Computed values

compound; symmetry; functional; ΔEf [eV atom⁻¹]
lanthanum indate (LaInO3); P21/m; DFT (PBEsol); -2.55
HfZr3Al4; Cm; HSE06 hybrid DFT; -0.53